Computed values

r2SCAN run on Ba2Co4Si5 in Cmcm finished: average QTAIM atomic volume of Ba = 22.4 Å^3, average QTAIM atomic volume of Co = 14.0 Å^3, average QTAIM atomic volume of Si = 16.4 Å^3
r2SCAN+rVV10 run on monoclinic CeSe4Tl5 in C2/m, no. 12 finished: average QTAIM atomic volume of Tl = 31.4 Å^3, average QTAIM atomic volume of Ce = 21.3 Å^3, average QTAIM atomic volume of Se = 33.3 Å^3
r2SCAN+U run on K3Cu2CrCl9 in C2/m finished: average QTAIM atomic volume of K = 21.8 Å^3, average QTAIM atomic volume of Cu = 12.2 Å^3, average QTAIM atomic volume of Cr = 9.2 Å^3, average QTAIM atomic volume of Cl = 28.9 Å^3
r2SCAN+rVV10 run on Y4Sb3S in Cmmm finished: average QTAIM atomic volume of Y = 16.6 Å^3, average QTAIM atomic volume of Sb = 40.6 Å^3, average QTAIM atomic volume of S = 31.5 Å^3
r2SCAN+rVV10 run on cubic AuBaBiSr in F-43m, no. 216 finished: average QTAIM atomic volume of Ba = 27.6 Å^3, average QTAIM atomic volume of Sr = 21.2 Å^3, average QTAIM atomic volume of Au = 37.5 Å^3, average QTAIM atomic volume of Bi = 46.8 Å^3
r2SCAN run on Rb3HoTm2O6 in C2/m finished: average QTAIM atomic volume of Rb = 22.3 Å^3, average QTAIM atomic volume of Ho = 13.4 Å^3, average QTAIM atomic volume of Tm = 12.7 Å^3, average QTAIM atomic volume of O = 15.4 Å^3
r2SCAN run on tetragonal Cu4RhZr5 in P4/mmm, no. 123 finished: average QTAIM atomic volume of Zr = 15.3 Å^3, average QTAIM atomic volume of Rh = 22.1 Å^3, average QTAIM atomic volume of Cu = 18.9 Å^3
r2SCAN run on Sr2Ag2Al3 in C2/m finished: average QTAIM atomic volume of Sr = 21.4 Å^3, average QTAIM atomic volume of Ag = 30.5 Å^3, average QTAIM atomic volume of Al = 21.5 Å^3
r2SCAN run on cubic CuInRhSc in F-43m, no. 216 finished: average QTAIM atomic volume of Sc = 10.4 Å^3, average QTAIM atomic volume of Rh = 21.6 Å^3, average QTAIM atomic volume of Cu = 15.7 Å^3, average QTAIM atomic volume of In = 17.9 Å^3
r2SCAN run on hexagonal DyGaZn in P63/mmc, no. 194 finished: average QTAIM atomic volume of Dy = 17.6 Å^3, average QTAIM atomic volume of Zn = 18.9 Å^3, average QTAIM atomic volume of Ga = 23.1 Å^3
r2SCAN+rVV10 run on monoclinic ClH2O2Yb in P21/m, no. 11 finished: average QTAIM atomic volume of Yb = 12.2 Å^3, average QTAIM atomic volume of O = 12.7 Å^3, average QTAIM atomic volume of H = 2.1 Å^3, average QTAIM atomic volume of Cl = 25.9 Å^3
r2SCAN+rVV10 run on triclinic C5H16NO5P in P-1, no. 2 finished: average QTAIM atomic volume of C = 8.5 Å^3, average QTAIM atomic volume of H = 4.7 Å^3, average QTAIM atomic volume of P = 2.9 Å^3, average QTAIM atomic volume of O = 16.8 Å^3, average QTAIM atomic volume of N = 7.3 Å^3
r2SCAN run on monoclinic O6Sr2YZr in P21/c, no. 14 finished: average QTAIM atomic volume of Sr = 16.8 Å^3, average QTAIM atomic volume of Y = 12.1 Å^3, average QTAIM atomic volume of Zr = 10.0 Å^3, average QTAIM atomic volume of O = 15.4 Å^3
r2SCAN run on tetragonal ordered YAu2In0.5Al1.5 in P-4m2, no. 115 finished: average QTAIM atomic volume of Y = 16.8 Å^3, average QTAIM atomic volume of Au = 30.5 Å^3, average QTAIM atomic volume of In = 20.0 Å^3, average QTAIM atomic volume of Al = 9.1 Å^3
r2SCAN run on tetragonal GeNPdSr in P4/nmm, no. 129 finished: average QTAIM atomic volume of Sr = 18.0 Å^3, average QTAIM atomic volume of Pd = 19.4 Å^3, average QTAIM atomic volume of Ge = 15.5 Å^3, average QTAIM atomic volume of N = 18.8 Å^3
r2SCAN run on monoclinic BNa3O7PSb in P21/m, no. 11 finished: average QTAIM atomic volume of Na = 9.1 Å^3, average QTAIM atomic volume of Sb = 18.9 Å^3, average QTAIM atomic volume of B = 1.8 Å^3, average QTAIM atomic volume of P = 2.9 Å^3, average QTAIM atomic volume of O = 17.2 Å^3
r2SCAN run on Sc2Ni9Cu in P4/mmm finished: average QTAIM atomic volume of Sc = 9.2 Å^3, average QTAIM atomic volume of Ni = 12.6 Å^3, average QTAIM atomic volume of Cu = 10.8 Å^3
r2SCAN+rVV10 run on monoclinic C16H16S2 in P21/c, no. 14 finished: average QTAIM atomic volume of C = 10.9 Å^3, average QTAIM atomic volume of H = 6.7 Å^3, average QTAIM atomic volume of S = 25.5 Å^3
r2SCAN run on YZr2Zn in Immm finished: average QTAIM atomic volume of Y = 17.9 Å^3, average QTAIM atomic volume of Zr = 24.6 Å^3, average QTAIM atomic volume of Zn = 25.0 Å^3
r2SCAN run on triclinic CuFO3P in P-1, no. 2 finished: average QTAIM atomic volume of Cu = 10.8 Å^3, average QTAIM atomic volume of P = 2.8 Å^3, average QTAIM atomic volume of O = 14.5 Å^3, average QTAIM atomic volume of F = 16.6 Å^3
r2SCAN+U run on tetragonal Mn2O7Sr3 in I4/mmm, no. 139 finished: average QTAIM atomic volume of Sr = 15.4 Å^3, average QTAIM atomic volume of Mn = 6.5 Å^3, average QTAIM atomic volume of O = 12.2 Å^3
r2SCAN run on Zr2Cr4Fe3C3 in C2/c finished: average QTAIM atomic volume of Zr = 12.9 Å^3, average QTAIM atomic volume of Cr = 10.1 Å^3, average QTAIM atomic volume of Fe = 15.3 Å^3, average QTAIM atomic volume of C = 10.3 Å^3
r2SCAN+rVV10 run on KNbI3Cl3 in R3m finished: average QTAIM atomic volume of K = 24.5 Å^3, average QTAIM atomic volume of Nb = 12.3 Å^3, average QTAIM atomic volume of I = 47.7 Å^3, average QTAIM atomic volume of Cl = 33.6 Å^3
r2SCAN run on orthorhombic H3Li4N3Zn in Imm2, no. 44 finished: average QTAIM atomic volume of Li = 3.0 Å^3, average QTAIM atomic volume of Zn = 12.0 Å^3, average QTAIM atomic volume of N = 17.8 Å^3, average QTAIM atomic volume of H = 3.5 Å^3